Calculated properties

| crystal | symmetry | functional | result |
|---|---|---|---|
| KLiF2 | P4/nmm | r²SCAN+rVV10 | density ρ 2.71 g cm⁻³; decomposition energy (negative if stable) 5 meV per atom; cohesive energy E_c 4.16 eV atom⁻¹ |
| SrAu2O4 | I41/a | r2SCAN | density ρ 9.22 g cm⁻³; decomposition energy (negative if stable) -220 meV per atom; cohesive energy E_c 4.10 eV atom⁻¹ |
| PbGa2O5 | Cmcm | r2SCAN | density ρ 7.10 g cm⁻³; decomposition energy (negative if stable) 92 meV per atom; cohesive energy E_c 4.41 eV atom⁻¹ |
| NdTeSe2 | Cmcm | optB86b-vdW | density ρ 6.69 g cm⁻³; decomposition energy (negative if stable) 22 meV per atom; D(E_F) 0.18 per eV per atom |